{"formula": "tetragonal Fe5GaAl2", "sg": "#139", "case": "neutral aluminum vacancy (V_Al), calculated in a cell of 32 atoms", "xc": "GGA-PBEsol", "DOS near EF (about ±0.4 eV) [states/eV per atom]": 1.037, "spin polarization P close to the Fermi level [%]": -31.03, "net spin magnetic moment per cell [μ_B]": 27.75, "maximum spin magnetic moment on a single atom [μ_B]": 2.383}
{"formula": "trigonal Zr8Ge2C3N3", "sg": "#164", "case": "neutral zirconium vacancy (V_Zr) (next to 6 N), calculated in a cell of 48 atoms", "xc": "MS-B86bl", "DOS near EF (about ±0.4 eV) [states/eV per atom]": 0.279}
{"formula": "rhombohedral ordered Ga0.8Al0.2As0.2Sb0.8", "sg": "#160", "xc": "GGA-PBEsol", "DOS near EF (about ±0.4 eV) [states/eV per atom]": 0.052}
{"formula": "tetragonal TiFe2Al", "sg": "#123", "xc": "GGA-PBEsol", "DOS near EF (about ±0.4 eV) [states/eV per atom]": 0.955, "maximum spin magnetic moment on a single atom [μ_B]": 0.448}
{"formula": "rhombohedral Mg4Pt2PdAg", "sg": "#166", "case": "neutral palladium-on-magnesium antisite defect (Pd_Mg) (14-fold site), calculated in a cell of 32 atoms", "xc": "BEEF-vdW", "DOS near EF (about ±0.4 eV) [states/eV per atom]": 0.321}
{"formula": "monoclinic Fe5Ni6Ga", "sg": "#12", "xc": "r²SCAN", "DOS near EF (about ±0.4 eV) [states/eV per atom]": 0.589, "spin polarization P close to the Fermi level [%]": -49.89, "maximum spin magnetic moment on a single atom [μ_B]": 3.050}
{"formula": "monoclinic MgSc5Se6", "sg": "#12", "case": "neutral native selenium interstitial (Se_i), calculated in a cell of 36 atoms", "xc": "r2SCAN+rVV10", "DOS near EF (about ±0.4 eV) [states/eV per atom]": 0.465}
{"formula": "Ca2In8Ga", "sg": "P4/mmm", "case": "neutral C interstitial, 33-atom cell", "xc": "mBEEF", "DOS near EF (about ±0.4 eV) [states/eV per atom]": 0.422}
{"formula": "tetragonal Ti8N4O", "sg": "#115", "case": "neutral titanium vacancy (V_Ti) (next to 3 N and 1 O), calculated in a cell of 26 atoms", "xc": "mTASK", "remark": "doubtful: the average over energy may be far from the value at the Fermi level itself, and can even change the other way", "DOS near EF (about ±0.4 eV) [states/eV per atom]": 0.485}
{"formula": "cubic LaYCu2", "sg": "#225", "xc": "HSE", "DOS near EF (about ±0.4 eV) [states/eV per atom]": 0.653}
{"formula": "Nb3Se4", "sg": "P63/m", "case": "Rh substituting for Nb, 8.33% Rh", "xc": "GFN1-xTB (tight binding)", "DOS near EF (about ±0.4 eV) [states/eV per atom]": 0.882}
{"formula": "B2 CoSi", "xc": "WC", "DOS near EF (about ±0.4 eV) [states/eV per atom]": 0.694, "spin polarization P close to the Fermi level [%]": -36.26, "maximum spin magnetic moment on a single atom [μ_B]": 0.483}
{"formula": "tetragonal Co8NiB2Si4", "sg": "#121", "case": "neutral nickel-on-cobalt antisite defect (Ni_Co), calculated in a cell of 30 atoms", "xc": "HSEsol", "DOS near EF (about ±0.4 eV) [states/eV per atom]": 0.403}
{"formula": "Ba2MgZn3Si4", "sg": "P-4m2", "case": "Sr substituting for Ba, 1 in 8", "xc": "r²SCAN", "DOS near EF (about ±0.4 eV) [states/eV per atom]": 0.223}
{"formula": "OsTlOCl4", "case": "sheet", "xc": "GGA-PBEsol", "DOS near EF (about ±0.4 eV) [states/eV per atom]": 0.487}
{"formula": "trigonal Pd2In3", "sg": "#164", "case": "yttrium on the indium site (Y_In) (11-fold site), 1/18 substitution", "xc": "r²SCAN", "DOS near EF (about ±0.4 eV) [states/eV per atom]": 0.289}
{"formula": "cubic SrNiO3", "case": "neutral strontium vacancy (V_Sr), calculated in a cell of 40 atoms", "xc": "r²SCAN", "remark": "doubtful: the cells may be in different spin or electronic states, so their differences needn't come from the stated change", "DOS near EF (about ±0.4 eV) [states/eV per atom]": 0.843, "net spin magnetic moment per cell [μ_B]": 7.144, "maximum spin magnetic moment on a single atom [μ_B]": 0.430}
{"formula": "triclinic Zr4VCN4", "sg": "#1", "xc": "HSE", "DOS near EF (about ±0.4 eV) [states/eV per atom]": 0.313}
{"formula": "orthorhombic Sr3InO", "sg": "#51", "case": "neutral indium vacancy (V_In), calculated in a cell of 30 atoms", "xc": "r2SCAN+D3(BJ)", "DOS near EF (about ±0.4 eV) [states/eV per atom]": 0.527}
{"formula": "ZrGaSe", "sg": "P4/nmm", "case": "I substituting for Se, 1 in 8", "xc": "DFT-LDA", "DOS near EF (about ±0.4 eV) [states/eV per atom]": 0.466}
{"formula": "orthorhombic Ti2VAu", "sg": "#40", "xc": "r2SCAN+SOC", "DOS near EF (about ±0.4 eV) [states/eV per atom]": 0.905}
{"formula": "Cu3AsS4", "sg": "P-43m", "case": "Te substituting for Cu, 1 in 12", "xc": "r²SCAN", "DOS near EF (about ±0.4 eV) [states/eV per atom]": 0.399}
{"formula": "rhombohedral Ti4WAl2C3", "sg": "#160", "case": "neutral titanium vacancy (V_Ti) (site 4 of 4), calculated in a cell of 40 atoms", "xc": "GGA-PBEsol", "DOS near EF (about ±0.4 eV) [states/eV per atom]": 0.389}
{"formula": "tetragonal EuFe2Si2", "sg": "#139", "case": "ruthenium on the iron site (Ru_Fe), 1/10 substitution", "xc": "HSEsol", "DOS near EF (about ±0.4 eV) [states/eV per atom]": 0.408, "spin polarization P close to the Fermi level [%]": 34.50, "net spin magnetic moment per cell [μ_B]": 56.68, "maximum spin magnetic moment on a single atom [μ_B]": 6.853}